Simulation summary

Formula & Case & Functional & Mean length of the stretching bonds [Å] & Cartesian force constant between the bond's two atoms (along the bond) [eV/Å²] & Share of the named motion in the band [%] \\
\hline
α-cristobalite SiO2(101) with 4.9 single silanols per nm² & band of the Si-O stretch of OH bonded to Si (mixed with the bend of OH bonded to Si; motion of the slab's own bonds; the higher in wavenumber of 2 such; one mode per cell) at the reacting site before the step O-SiMe3* + ZrCp(NMe2)3 → O-Zr(C5H5)(NMe2)2* + SiMe3(NMe2) (earlier: SiMe3(NMe2) binds at O-H and loses NMe2 as HNMe2), 1.6 nm² cell & r²SCAN+rVV10 & 1.630 & 26.3 & 51 \\